Computed values

[r2SCAN+rVV10] Sc5AlN6 in Cmmm, Va_{Sc}[0] center (site 2 of 3), 24-atom supercell, elemental reference states (remark: doubtful: it includes the strain energy of another functional's geometry): defect formation enthalpy ΔHf = 10.10 eV